rhombohedral lanthanum iron oxide in R-3c, rhombohedral, element: Fe by r2SCAN, contact part → contact contribution to the magnetic hyperfine field at the Fe site 32.9 T
MgFeSiO$_{4}$ in Imma, orthorhombic, element: Fe by r2SCAN, contact part → contact contribution to the magnetic hyperfine field at the Fe site 28.0 T
KFe(CN)$_{3}$ in R-3m, rhombohedral, element: Fe by r2SCAN, contact part → contact contribution to the magnetic hyperfine field at the Fe site 0.00 T
Fe2Mo3O12 in Pm, element: Fe by r2SCAN, contact part → contact contribution to the magnetic hyperfine field at the Fe site 27.9 T